Computed values

Task: estimate the GGA-PBEsol result for GePtO4 (I41md).
Answer: CBM effective mass 0.44 m0

Q: What does HSE06+D3(BJ) give for BiIn2ScTe6 (Cm)?
A: The CBM effective mass is 0.20 m0.

Task: estimate the r²SCAN result for K2Ca2I5Br (Amm2).
Answer: CBM effective mass 0.66 m0

Task: estimate the r2SCAN+rVV10 result for SnZnSeTe (P63mc).
Answer: CBM effective mass 0.47 m0